At the GGA-PBEsol level, CrLaAsO (P4/nmm, #129) shows a current-weighted MFP at 300 K of 2.8 nm and an unsigned degree of spin polarization of the electric current of 0.0 %.

According to GGA-PBEsol, Heusler FeRu$_{2}$Si has a current-weighted MFP at 300 K of 7.1 nm and a conductivity spin polarization (σ$_{maj}$ − σ$_{min}$)/(σ$_{maj}$ + σ$_{min}$) of 15 %.

According to GGA-PBEsol, CrIr3 (Pm-3m) has a current-weighted MFP at 300 K of 8.9 nm and a conductivity spin polarization (σ$_{maj}$ − σ$_{min}$)/(σ$_{maj}$ + σ$_{min}$) of 13 %.

According to GGA-PBEsol, Fe$_{3}$Zr$_{2}$Si (P6$_{3}$/mmc, #194) has a current-weighted MFP at 300 K of 5.0 nm and a conductivity spin polarization (σ$_{maj}$ − σ$_{min}$)/(σ$_{maj}$ + σ$_{min}$) of 9 %.